Computed values

[r2SCAN+rVV10] HoHg(100) (Pm3̄m) on a Mg₃NF₃(100) (Pm3̄m) substrate (remark: this method failed a lab check: work of separation): W_sep = 1.20 J m⁻²